DFT results

| Formula | Space group | System | Functional | Remark | Result |
|---|---|---|---|---|---|
| MgPt2Zn2Ga2 | R-3m, no. 166 | - | SevenNet-0 (machine-learned potential) | - | volume 16.3 Å^3/atom |
| ScAl2Si2 | P-3m1 | Mn substituting for Sc, 16.7% Mn | DFT (LDA) | doubtful: the k-mesh, or the interpolation on it, may be too coarse | electronic DOS in a window of about ±0.4 eV centered on the Fermi energy 0.375 states/eV per atom |
| Sr8BiSb2AsBr4 | Pm, no. 6 | - | DFT-HSE06 | - | calculated energy band gap 1.41 eV |
| BaGaSbF | P4/nmm | (100) surface, 9.6 Å film | TM | - | ionization potential 3.43 eV |